Simulation summary

Nb3W2Mo (space group P2/m)
functional: r2SCAN meta-GGA
remark: without LO-TO splitting
highest zone-center phonon: 244 cm-1

tetragonal Co₅Al₂In (space group I4/mmm)
functional: HSE06 hybrid DFT
density of states within about 0.4 eV of the Fermi level: 0.331 states/eV per atom
spin polarisation near the Fermi level: -39.73 %
largest spin moment on one atom: 2.253 μB